Simulation summary

BTaC2 (P3m1, trigonal), at the lattice parameters of BVC2
functional: r2SCAN
mean NN distance: 1.779 Å
average distance from the Ta site to its 4 nearest neighbors: 1.990 Å

ordered Ga0.5Al0.5N (P3m1, trigonal), (0001) biaxial strain, ε = -2.4%
functional: PBE
lowest optical phonon frequency at Γ (imaginary shown as negative): 176.2 1/cm